1. O3 adsorbed on hydroxylated monoclinic HfO2(-111), with 2.3 terminal OH, 2.3 bridging OH and 2.3 H2O per nm², coverage 0.76 per nm², intact: r²SCAN+rVV10 (remark: not checked against measurements) adsorption energy (negative if bound) -0.88 eV
2. HfCp2Me2 adsorbed on Si(100)-(2×1), with one OH and one H on each dimer, and every OH on the same side of the row, molecularly adsorbed at 0.85 per nm²: r²SCAN+rVV10 (remark: not checked against measurements) adsorption energy (negative if bound) -0.77 eV
3. AlH2(dmap) adsorbed on Cu(111), dmap: 1-dimethylamino-2-propoxide: RPBE//rev-vdW-DF2 (remark: the same calculation in rev-vdW-DF2 missed its lab check; some starts fell apart, so it may be short-lived) adsorption energy (negative if bound) -0.57 eV, formation energy (against Al(s), CH4(g), H2O(g), NH3(g) and H2(g)) 4.53 eV
4. chlorine adatom on silicon-precovered molybdenum (110) (14.3 × 10¹⁴ Si atoms/cm²), cell cross-section 1.12 nm^2: rev-vdW-DF2 (remark: this method missed its lab check on clean surfaces) adsorption energy (negative if bound) -3.33 eV, change in adsorption energy from the clean surface (positive if weaker) 1.09 eV
5. AlMe3 adsorbed on bare GaN(10-10), coverage 1.01 per nm², intact: RPA+rSE@PBEsol//r²SCAN+rVV10 (remark: not checked against measurements; partly dissociated, with a bond stretched by over 18%; counts from the monomer, though the vapour can be largely dimers; at best metastable, as a reacted form is lower in r2SCAN+rVV10) adsorption energy (negative if bound) -2.27 eV
6. Zr(NEtMe)4 adsorbed on bare α-quartz SiO2(0001), closed by siloxane bridges, coverage 0.70 per nm², intact: rev-vdW-DF2//r²SCAN+rVV10 (remark: not checked against measurements) adsorption energy (negative if bound) -0.70 eV
7. NH3 at the β-Si3N4(0001) surface with Cl and NH densities of 6.0 and 6.0 per nm², molecularly adsorbed at 0.67 per nm²: r²SCAN+rVV10 (remark: not checked against measurements) adsorption energy (negative if bound) -0.19 eV
8. Al(CH3)ClF/Al3Ti(110) (Al-terminated): optB88-vdW//rev-vdW-DF2 (remark: the same calculation in rev-vdW-DF2 missed its lab check) adsorption energy (negative if bound) -1.81 eV, formation energy (against Al(s), CH4(g), HCl(g), HF(g) and H2(g)) -3.87 eV
9. SiMe2(NMe2)2 adsorbed on bare rutile TiO2(110), molecularly adsorbed at 0.87 per nm²: r²SCAN+rVV10 (remark: not checked against measurements; depends on the slab's thickness) adsorption energy (negative if bound) -1.43 eV
10. SiH2Br2 adsorbed on the Si-terminated C54 TiSi2(111) surface: rev-vdW-DF2 (remark: this method missed its lab check; some starts fell apart, so it may be short-lived) adsorption energy (negative if bound) -0.59 eV, formation energy (against HBr(g), SiH4(g) and H2(g)) -2.11 eV
11. W(NtBu)2(NMe2)2 adsorbed on hydroxylated α-Al2O3(0001), with 15.3 bridging OH per nm², coverage 0.73 per nm², intact: rev-vdW-DF2//r²SCAN+rVV10 (remark: not checked against measurements) adsorption energy (negative if bound) -0.90 eV
12. atomic S adsorbed on Ru(0001), with a quarter layer of O in hcp hollows (2×2), adsorbate density 0.99 nm^-2: rev-vdW-DF2 (remark: not checked against measurements) adsorption energy (negative if bound) -5.35 eV